First-principles data

α-cristobalite SiO2(101) with 4.9 single silanols per nm², C atom (in a molecule with no bond to the surface; bonded to H and 2 C) of intact adsorbed 2,2,6,6-tetramethyl-3,5-heptanedione (enol), coverage 0.61 per nm² / r2SCAN ΔSCF on r2SCAN+rVV10 geometries (remark: not checked against measurements) / core-level C 1s binding-energy shift (relative to C bonded to H and 2 C in gaseous Hthd) 0.48 eV / initial-state part of the C 1s shift (relative to C bonded to H and 2 C in gaseous Hthd) 1.03 eV / final-state (screening) part of the C 1s shift (relative to C bonded to H and 2 C in gaseous Hthd) -0.55 eV